Simulation summary

crystal	case	method	distance from the Y solute to the nearest Mo atom [Å]	Bader charge of the Y solute [e]	Y solute Voronoi volume [Å^3]
bcc Mo Σ5 (210)[001] symmetrical tilt grain boundary with Y impurity	most favorable segregation site, 1 solute per 0.89 nm²	r²SCAN	2.79	1.42	19.7